PBEsol gives the (11-20) surface of SnSi5 [P3m1] (6.0 Å film, hydrogen-capped) a surface energy relative to the bulk and H2 molecules of 0.124 J/m².

PET-OMat-S (machine-learned potential) predicts that the (100) surface of SiSn [Ama2] (6.3 Å film, hydrogen-capped) has a surface energy relative to the bulk and H2 molecules of 0.087 J/m².

PET-OMAD-S (machine-learned potential) predicts that a (11-20)-oriented surface of R8 Ge (slab thickness 7.5 Å, H-passivated) has a surface energy relative to the bulk and H2 molecules of 0.437 J/m².

PET-OMat-S (machine-learned potential) predicts that a (11-20)-oriented surface of Ge5Si [No. 156] (slab thickness 4.0 Å, H-passivated) has a surface energy relative to the bulk and H2 molecules of 0.203 J/m².

PBEsol gives a (110)-oriented surface of ordered Ge0.75Si0.25 [No. 12] (slab thickness 3.8 Å, H-passivated) a surface energy relative to the bulk and H2 molecules of 0.342 J/m².

PBE gives the (110) surface of zinc-blende SiGe [F-43m] (5.9 Å film, hydrogen-capped) a surface energy relative to the bulk and H2 molecules of 0.230 J/m².

PBEsol gives a (111)-oriented surface of C [No. 227] (slab thickness 12.3 Å, H-passivated) a surface energy relative to the bulk and H2 molecules of -0.946 J/m².

SevenNet-0 (machine-learned potential) predicts that a (110)-oriented surface of 3C-SiC (slab thickness 15.4 Å, H-passivated) has a surface energy relative to the bulk and H2 molecules of -0.223 J/m².